Simulation summary

fluorinated monoclinic HfO2(-111), with 18.3 F per nm², surface Hf atom (bonded to 4 F and O, and to 2 N of the adsorbate; 0.3 Å above the adsorbate-free surface's top heavy atom) beside intact adsorbed Sn(NMe2)4, coverage 0.76 per nm²
functional: HSE06 ΔSCF on r2SCAN+rVV10 geometries
remark: its lab check passed, but had no case like this; the surface is metastable, as it has a lower form; its calibration, in a metal, may not carry over; a bond of the surface opens; less sure, as electrons probably drifted into a level that the hole pulls down; less sure for a transition metal in a compound
BE(Hf 4f7/2) relative to E_vac of the surface prior to adsorption (single-line experimental calibration): 24.75 eV